When SrCa4Te5 (I4/mmm, #139) is calculated with r2SCAN+rVV10, the elastic constant (C11) is 73.1 GPa, the elastic constant (C12) is 34.3 GPa, the elastic constant (C13) is 13.4 GPa, the elastic constant (C33) is 94.8 GPa, the elastic constant (C44) is 19.5 GPa and the elastic constant (C66) is 40.6 GPa.

We ran r²SCAN on AgSb2F11 (I4/mcm, #140) and found that its elastic constant (C11) is 57.4 GPa, its elastic constant (C12) is 33.3 GPa, its elastic constant (C13) is 14.3 GPa, its elastic constant (C33) is 42.4 GPa, its elastic constant (C44) is 1.2 GPa and its elastic constant (C66) is 23.6 GPa.

We ran r²SCAN on KLa5V2O13 (C2/m, #12) and found that its elastic constant (C11) is 165 GPa, its elastic constant (C12) is 69.7 GPa, its elastic constant (C13) is 60.7 GPa, its elastic constant (C22) is 185 GPa, its elastic constant (C23) is 67.8 GPa and its elastic constant (C33) is 152 GPa.

We ran r2SCAN+rVV10 on Sr2LaGaSe5 (Cmc2_1, #36) and found that its elastic constant (C44) is 18.0 GPa, its elastic constant (C55) is 36.5 GPa and its elastic constant (C66) is 23.9 GPa.